compound & system & theory & remark & result \\
\hline
reaction Ni(CH2CHCH2)(Cp)* → Ni(cyclo[CCHCHCHCH])(CH2CHCH2)* + H* on Ni/Si-terminated NiSi(111) precovered with 4.3 I per nm² & A = 1.16 nm² & harmonic transition-state theory on rev-vdW-DF2 & this method missed its lab check on clean surfaces' barriers; the layer rearranges into a higher form than its reference, and a lower one may exist; the barrier may be too high, as the path starts above the reactants' lowest state; may be too fast, as any rise to the separated fragments isn't counted & base-10 logarithm of the forward reaction rate constant in s⁻¹ at 200 °C 5.6; base-10 logarithm of the forward reaction rate constant in s⁻¹ at 300 °C 7.0; base-10 logarithm of the forward reaction rate constant in s⁻¹ at 400 °C 8.0 \\
the reaction SiH2F2* → SiH2F* + F* on Si-terminated HfSi(210) (axes b < c < a) & - & harmonic transition-state theory on optB88-vdW//rev-vdW-DF2 & the same calculation in rev-vdW-DF2 missed its lab check on barriers; no saddle, as the path falls straight to the products & base-10 logarithm of the forward reaction rate constant in s⁻¹ at 200 °C 11.1; base-10 logarithm of the forward reaction rate constant in s⁻¹ at 300 °C 11.4; base-10 logarithm of the forward reaction rate constant in s⁻¹ at 400 °C 11.6; log₁₀(k_−1/s⁻¹), reverse step, per site with θ = 1 for each reacting adsorbate, T = 300 °C 10.2; base-10 logarithm of the reactive sticking coefficient at 300 °C 0.0 \\
Ti(CH3)Cl3* + H* → TiCl3* + CH4* on Si-terminated C54-TiSi2(111) at a precoverage of 17.6 H/nm² & A = 1.36 nm² & harmonic transition-state theory on rev-vdW-DF2 & this method missed its lab check on clean surfaces' barriers; the surface itself rearranges; the layer rearranges into a higher form than its reference, and a lower one may exist; it may split as it lands; the layer has a lower arrangement that the search missed; the barrier may be far too high, as the path may not begin at the reactant's lowest pose; the search may have missed a lower arrangement of the layer; may include a further rebuilding of the surface; may be too fast, as any rise to the separated fragments isn't counted & log10(k_f/s⁻¹) at 200 °C, per site at unit coverages 0.1; log10(k_f/s⁻¹) at 300 °C, per site at unit coverages 2.6; log10(k_f/s⁻¹) at 400 °C, per site at unit coverages 4.3 \\
the reaction Al(CH3)3Cl* + Cu* → Al(CH3)2Cl* + Cu(CH3)* on Al/Cu-terminated θ-CuAl2(101) & - & harmonic transition-state theory on rev-vdW-DF2 & this method missed its lab check on barriers; the barrier may be too low, as DFT didn't follow the whole path; a lower minimum lies just before the saddle & log10(k_f/s⁻¹) at 200 °C, per site at unit coverages 8.2; log10(k_f/s⁻¹) at 300 °C, per site at unit coverages 8.9; log10(k_f/s⁻¹) at 400 °C, per site at unit coverages 9.5 \\
AlH3I* + Cu* → AlH2I* + CuH* step on Al/Cu-terminated η2-phase CuAl(001) in the b < c < a axis setting & - & harmonic transition-state theory on rev-vdW-DF2 & this method missed its lab check on barriers; the saddle is only one stage's, and another may be higher; DFT didn't follow the whole path & log10(k_f/s⁻¹) at 200 °C, per site at unit coverages 7.5; log10(k_f/s⁻¹) at 300 °C, per site at unit coverages 8.6; log10(k_f/s⁻¹) at 400 °C, per site at unit coverages 9.3; log₁₀(k_−1/s⁻¹), reverse step, per site with θ = 1 for each reacting adsorbate, T = 300 °C 5.7 \\
loss of one O atom from adsorbed CO2 to the Rh(211) surface, leaving CO* and O*, at an oxygen precoverage of 7.5 atoms per nm² & A = 1.07 nm² & harmonic transition-state theory on optB88-vdW//rev-vdW-DF2 & the same calculation in rev-vdW-DF2 missed its lab check on clean surfaces' barriers; the barrier may be too high, as the path starts above the reactants' lowest state; the layer rearranges into a higher form than its reference, and a lower one may exist & base-10 logarithm of the forward reaction rate constant in s⁻¹ at 200 °C -1.5; base-10 logarithm of the forward reaction rate constant in s⁻¹ at 300 °C 0.6; base-10 logarithm of the forward reaction rate constant in s⁻¹ at 400 °C 2.1; log₁₀(k_−1/s⁻¹), reverse step, per site with θ = 1 for each reacting adsorbate, T = 300 °C 6.9; log10(reaction probability per collision from the gas) at 300 °C, site blocking by the layer ignored -10.9 \\
dissociation of adsorbed C2H4 into adsorbed CH2CH and H on the Al/Ru-terminated RuAl(110) surface & - & harmonic transition-state theory on optB88-vdW//rev-vdW-DF2 & the same calculation in rev-vdW-DF2 missed its lab check on barriers & base-10 logarithm of the forward reaction rate constant in s⁻¹ at 200 °C 10.7; base-10 logarithm of the forward reaction rate constant in s⁻¹ at 300 °C 11.1; base-10 logarithm of the forward reaction rate constant in s⁻¹ at 400 °C 11.4; log₁₀(k_−1/s⁻¹), reverse step, per site with θ = 1 for each reacting adsorbate, T = 300 °C 9.1; base-10 logarithm of the reactive sticking coefficient at 300 °C 0.0 \\
reaction Co(iPr-amd)2* → Co(CH3CH(CH3)NC(CH3)NC(CH3)CH3)(iPr-amd)* + H* on Co/Si-terminated CoSi(100) precovered with 5.1 Cl per nm² & 1.56 nm² cell, iPr-amd: N,N'-diisopropylacetamidinate & harmonic transition-state theory on optB88-vdW//rev-vdW-DF2 & the same calculation in rev-vdW-DF2 missed its lab check on clean surfaces' barriers; includes a transfer of charge that depends on the cell, and is probably overstated; may be too fast, as any rise to the separated fragments isn't counted & base-10 logarithm of the forward reaction rate constant in s⁻¹ at 200 °C 2.7; base-10 logarithm of the forward reaction rate constant in s⁻¹ at 300 °C 4.2; base-10 logarithm of the forward reaction rate constant in s⁻¹ at 400 °C 5.3 \\
elementary step CH3CH2I* + * → CH3CHI* + H* on Co(0001) & - & harmonic transition-state theory on r2SCAN+rVV10//rev-vdW-DF2 & the same calculation in rev-vdW-DF2 missed its lab check on barriers; the path may rise further; only an estimate, as no saddle converged; a reactant or product has no intact minimum; further bonds break past the saddle & base-10 logarithm of the forward reaction rate constant in s⁻¹ at 200 °C 11.7; base-10 logarithm of the forward reaction rate constant in s⁻¹ at 300 °C 11.8; base-10 logarithm of the forward reaction rate constant in s⁻¹ at 400 °C 11.8; base-10 logarithm of the reactive sticking coefficient at 300 °C 0.0 \\
surface reaction CH2CH2CO* + O* ⟶ CHCH2CO* + OH* on the Ir(100) slab & - & harmonic transition-state theory on optB88-vdW//rev-vdW-DF2 & the same calculation in rev-vdW-DF2 missed its lab check on barriers & log10(k_f/s⁻¹) at 200 °C, per site at unit coverages 2.6; log10(k_f/s⁻¹) at 300 °C, per site at unit coverages 4.4; log10(k_f/s⁻¹) at 400 °C, per site at unit coverages 5.6; log₁₀(k_−1/s⁻¹), reverse step, per site with θ = 1 for each reacting adsorbate, T = 300 °C 1.8 \\
the reaction CH3C(CH2)CH3* → CH3C(CH2)CH2* + H* on Hf/N-terminated HfN(100) & - & harmonic transition-state theory on rev-vdW-DF2 & this method missed its lab check on barriers & base-10 logarithm of the forward reaction rate constant in s⁻¹ at 200 °C 4.7; base-10 logarithm of the forward reaction rate constant in s⁻¹ at 300 °C 6.1; base-10 logarithm of the forward reaction rate constant in s⁻¹ at 400 °C 7.0; log₁₀(k_−1/s⁻¹), reverse step, per site with θ = 1 for each reacting adsorbate, T = 300 °C -0.5; base-10 logarithm of the reactive sticking coefficient at 300 °C -2.9 \\
dissociation of adsorbed Ni(CO)3 into adsorbed Ni(CO)2 and CO on the Al-terminated Ni2Al3(10-11) surface & - & harmonic transition-state theory on RPBE//rev-vdW-DF2 & a bond is so stretched that an adsorbate may be little more than its pieces & base-10 logarithm of the forward reaction rate constant in s⁻¹ at 200 °C 10.9; base-10 logarithm of the forward reaction rate constant in s⁻¹ at 300 °C 11.3; base-10 logarithm of the forward reaction rate constant in s⁻¹ at 400 °C 11.5 \\
SiH3CH3(ads) → CH3(ads) + SiH3(ads) on Si-terminated MoSi2(112) (tetragonal phase) precovered with 19.4×10¹⁴ Mo atoms/cm² & A = 1.24 nm² & harmonic transition-state theory on rev-vdW-DF2 & this method missed its lab check on clean surfaces' barriers; an adsorbed state may be short-lived; it may split as it lands & base-10 logarithm of the forward reaction rate constant in s⁻¹ at 200 °C 8.2; base-10 logarithm of the forward reaction rate constant in s⁻¹ at 300 °C 8.9; base-10 logarithm of the forward reaction rate constant in s⁻¹ at 400 °C 9.4 \\
reaction Ru(Me-amd)2(CO)2* → Ru(CH3NC(CH3)NCH2)(Me-amd)(CO)2* + H* on Ru(10-15) precovered with 10.6 B per nm² & 1.69 nm² cell, Me-amd: N,N'-dimethylacetamidinate & harmonic transition-state theory on RPBE//rev-vdW-DF2 & the surface itself rearranges; a bond is so stretched that an adsorbate may be little more than its pieces; the barrier may be far too high, as the path may not begin at the reactant's lowest pose; the search may have missed a lower arrangement of the layer; may be too fast, as any rise to the separated fragments isn't counted & base-10 logarithm of the forward reaction rate constant in s⁻¹ at 200 °C 5.9; base-10 logarithm of the forward reaction rate constant in s⁻¹ at 300 °C 7.0; base-10 logarithm of the forward reaction rate constant in s⁻¹ at 400 °C 7.8 \\
the reaction SiH2Cl2* → SiH2Cl* + Cl* on Si-terminated MnP-type RhSi(011) (axes b < a < c) precovered with 10.1 F per nm² & 1.58 nm² cell & harmonic transition-state theory on rev-vdW-DF2 & this method missed its lab check on clean surfaces' barriers; the surface itself rearranges; the layer rearranges into a lower form than its reference; the layer has a lower arrangement that the search missed; counts from the reactant's rearranged layer; the top may be too high, as its layer is in a higher form than the reactant's; may include a further rebuilding of the surface; only an estimate, as no saddle converged & base-10 logarithm of the forward reaction rate constant in s⁻¹ at 200 °C 8.3; base-10 logarithm of the forward reaction rate constant in s⁻¹ at 300 °C 9.0; base-10 logarithm of the forward reaction rate constant in s⁻¹ at 400 °C 9.5 \\
reaction ZrCpCl2* + AlH3Cl* → ZrHCpCl2* + AlH2Cl* on Al-terminated D023-ZrAl3(110) & - & harmonic transition-state theory on optB88-vdW//rev-vdW-DF2 & the same calculation in rev-vdW-DF2 missed its lab check on barriers & log10(k_f/s⁻¹) at 200 °C, per site at unit coverages 2.7; log10(k_f/s⁻¹) at 300 °C, per site at unit coverages 4.6; log10(k_f/s⁻¹) at 400 °C, per site at unit coverages 5.9; log₁₀(k_−1/s⁻¹), reverse step, per site with θ = 1 for each reacting adsorbate, T = 300 °C 0.3 \\
the reaction MoO2Br2* → MoOBr2* + O* on Si-terminated Mo3Si(110) precovered with 5.9 I per nm² & 1.35 nm² cell & harmonic transition-state theory on r2SCAN+rVV10//rev-vdW-DF2 & the same calculation in rev-vdW-DF2 missed its lab check on clean surfaces' barriers; the layer rearranges into a higher form than its reference, and a lower one may exist; may be too fast, as any rise to the separated fragments isn't counted & base-10 logarithm of the forward reaction rate constant in s⁻¹ at 200 °C 8.6; base-10 logarithm of the forward reaction rate constant in s⁻¹ at 300 °C 9.4; base-10 logarithm of the forward reaction rate constant in s⁻¹ at 400 °C 9.9; log10(reaction probability per collision from the gas) at 300 °C, site blocking by the layer ignored -2.3 \\
reaction Mo(PhEt)2* → Mo(cyclo[C(CHCH3)CHCHCHCHCH])(PhEt)* + H* on Mo(321) precovered with 9.0 NH per nm² & 1.67 nm² cell, PhEt: ethylbenzene & harmonic transition-state theory on r2SCAN+rVV10//rev-vdW-DF2 & the same calculation in rev-vdW-DF2 missed its lab check on clean surfaces' barriers; the layer rearranges into a higher form than its reference, and a lower one may exist; the search may have missed a lower arrangement of the layer; may be too fast, as any rise to the separated fragments isn't counted & base-10 logarithm of the forward reaction rate constant in s⁻¹ at 200 °C 2.2; base-10 logarithm of the forward reaction rate constant in s⁻¹ at 300 °C 3.8; base-10 logarithm of the forward reaction rate constant in s⁻¹ at 400 °C 4.9; log10(reaction probability per collision from the gas) at 300 °C, site blocking by the layer ignored -7.0 \\
AlHI* → AlI* + H* on the Al-terminated NiAl(100) surface & - & harmonic transition-state theory on optB88-vdW//rev-vdW-DF2 & the same calculation in rev-vdW-DF2 missed its lab check on barriers & base-10 logarithm of the forward reaction rate constant in s⁻¹ at 200 °C 9.7; base-10 logarithm of the forward reaction rate constant in s⁻¹ at 300 °C 10.4; base-10 logarithm of the forward reaction rate constant in s⁻¹ at 400 °C 10.8; log₁₀(k_−1/s⁻¹), reverse step, per site with θ = 1 for each reacting adsorbate, T = 300 °C 7.1 \\
the reaction Ni(tmeda)Cl2* → NiCl2* + tmeda* on Ni(111) & tmeda: tetramethylethylenediamine & harmonic transition-state theory on optB88-vdW//rev-vdW-DF2 & the same calculation in rev-vdW-DF2 missed its lab check on barriers; the barrier may be far too high, as the path may not begin at the reactant's lowest pose; it probably has a faster way to split; only an estimate, as no saddle converged & base-10 logarithm of the forward reaction rate constant in s⁻¹ at 200 °C 9.9; base-10 logarithm of the forward reaction rate constant in s⁻¹ at 300 °C 10.4; base-10 logarithm of the forward reaction rate constant in s⁻¹ at 400 °C 10.9; log₁₀(k_−1/s⁻¹), reverse step, per site with θ = 1 for each reacting adsorbate, T = 300 °C 6.9; base-10 logarithm of the reactive sticking coefficient at 300 °C 0.0 \\
the reaction W(C6H6)2* + O* → W(C6H6)* + cyclo[CH(O)CHCHCHCHCH]* on W(110) & - & harmonic transition-state theory on rev-vdW-DF2 & this method missed its lab check on barriers; only an estimate, as no saddle converged & log10(k_f/s⁻¹) at 200 °C, per site at unit coverages -3.4; log10(k_f/s⁻¹) at 300 °C, per site at unit coverages -0.6; log10(k_f/s⁻¹) at 400 °C, per site at unit coverages 1.3 \\
surface step H2* → 2 H* over Al-terminated Al3Ta(110) carrying 8.6 Cl per nm² & A = 1.4 nm² & harmonic transition-state theory on optB88-vdW//rev-vdW-DF2 & the same calculation in rev-vdW-DF2 missed its lab check on clean surfaces' barriers; the surface itself rearranges; the layer has a lower arrangement that the search missed; may include a further rebuilding of the surface; the saddle is mainly another motion than the bond's breaking & base-10 logarithm of the forward reaction rate constant in s⁻¹ at 200 °C 2.0; base-10 logarithm of the forward reaction rate constant in s⁻¹ at 300 °C 3.5; base-10 logarithm of the forward reaction rate constant in s⁻¹ at 400 °C 4.6 \\
the reaction CH3COH* → CH3CO* + H* on Pt(111) & - & harmonic transition-state theory on r2SCAN+rVV10//rev-vdW-DF2 & the same calculation in rev-vdW-DF2 missed its lab check on barriers & base-10 logarithm of the forward reaction rate constant in s⁻¹ at 200 °C 11.5; base-10 logarithm of the forward reaction rate constant in s⁻¹ at 300 °C 11.7; base-10 logarithm of the forward reaction rate constant in s⁻¹ at 400 °C 11.9; log₁₀(k_−1/s⁻¹), reverse step, per site with θ = 1 for each reacting adsorbate, T = 300 °C 8.7 \\
reaction NiCp(NO)* → Ni(cyclo[CCHCHCHCH])(NO)* + H* on Ni-terminated δ-Ni2Si(100) (axes b < a < c) precovered with 3.8 Cl per nm² & A = 1.05 nm² & harmonic transition-state theory on r2SCAN+rVV10//rev-vdW-DF2 & the same calculation in rev-vdW-DF2 missed its lab check on clean surfaces' barriers; the layer rearranges into a higher form than its reference, and a lower one may exist; an adsorbate's ring lies on the surface, and has nearly left its metal; no saddle was found on the path; may be too fast, as any rise to the separated fragments isn't counted & base-10 logarithm of the forward reaction rate constant in s⁻¹ at 200 °C -0.9; base-10 logarithm of the forward reaction rate constant in s⁻¹ at 300 °C 1.6; base-10 logarithm of the forward reaction rate constant in s⁻¹ at 400 °C 3.5 \\
the reaction Ni(CH3C(O)CHC(CH2)O)(acac)* → Ni(acac)* + CH3C(O)CHC(CH2)O* on Si-terminated NiSi2(111) & acac: acetylacetonate & harmonic transition-state theory on rev-vdW-DF2 & this method missed its lab check on barriers; the barrier may be far too high, as the path may not begin at the reactant's lowest pose & base-10 logarithm of the forward reaction rate constant in s⁻¹ at 200 °C 8.7; base-10 logarithm of the forward reaction rate constant in s⁻¹ at 300 °C 9.6; base-10 logarithm of the forward reaction rate constant in s⁻¹ at 400 °C 10.3; log₁₀(k_−1/s⁻¹), reverse step, per site with θ = 1 for each reacting adsorbate, T = 300 °C 3.6 \\